Hf<sub>4</sub>N<sub>4</sub>Nb (space group No. 87) by PBEsol => bulk modulus B<sub>0</sub> 256 GPa
ordered Pt<sub>2</sub>CuIn<sub>0.5</sub>Ga<sub>0.5</sub> (space group No. 139) by PET-OMat-S (machine-learned potential) => bulk modulus B<sub>0</sub> 176 GPa
AgCrSrTe<sub>3</sub> (space group No. 11) by PBEsol => bulk modulus B<sub>0</sub> 42 GPa
Cu2Ru3O8 (space group C2/m) by PBEsol (remark: doubtful) => bulk modulus B<sub>0</sub> 153 GPa
La6BiSe5 (space group C2/m) by PBEsol => bulk modulus B<sub>0</sub> 72 GPa
MgZn2CdO4 (space group Pmmm) by SevenNet-0 (machine-learned potential) => bulk modulus B<sub>0</sub> 166 GPa
ordered Cs<sub>0.5</sub>K<sub>0.5</sub>TlSe<sub>2</sub> (space group No. 97) by LDA => bulk modulus B<sub>0</sub> 25 GPa
Pb6SeS5 (space group P-62m) by r2SCAN => bulk modulus B<sub>0</sub> 55 GPa
AcCl<sub>4</sub>K (space group No. 123) by PET-OMat-S (machine-learned potential) => bulk modulus B<sub>0</sub> 26 GPa
ordered Cs<sub>0.5</sub>Rb<sub>0.5</sub>CdAs (space group No. 99) by PBEsol => bulk modulus B<sub>0</sub> 22 GPa
GeIrP (space group No. 31) by PET-OMat-S (machine-learned potential) => bulk modulus B<sub>0</sub> 162 GPa
Au<sub>3</sub>CoCu<sub>4</sub>Ru (space group No. 44) by PET-OMat-S (machine-learned potential) => bulk modulus B<sub>0</sub> 149 GPa
ScHfRuCo (space group F-43m) by MACE-MPA-0 (machine-learned potential) => bulk modulus B<sub>0</sub> 155 GPa
Ni<sub>4</sub>P<sub>2</sub>Sr (space group No. 65) by PET-OMat-S (machine-learned potential) => bulk modulus B<sub>0</sub> 86 GPa
In<sub>3</sub>Pd<sub>2</sub>PtTi<sub>3</sub> (space group No. 189) by MACE-MPA-0 (machine-learned potential) => bulk modulus B<sub>0</sub> 116 GPa
F<sub>6</sub>K<sub>3</sub>La (space group No. 12) by SevenNet-l3i5 (machine-learned potential) => bulk modulus B<sub>0</sub> 26 GPa